Calculated properties

Calculations on NbRuNiAl (I-4m2) (at 2 GPa) with hybrid DFT (HSE06) yield a theoretical band gap E_g of 0.00 eV.